Sr$_3$SSe$_2$ [Immm], neutral S monovacancy, 30 atoms per supercell
functional: DFT-HSE06
computed widest gap near the Fermi level: 2.124 eV
computed gap between filled and empty levels: 0.870 eV
net spin moment of the cell: 0.000 μB
largest spin moment on one atom: 0.000 μB

potassium gallium antimonide KGaSb$_4$ [Pnma]
functional: DFT-r2SCAN
computed widest gap near the Fermi level: 0.544 eV
computed gap between filled and empty levels: 0.544 eV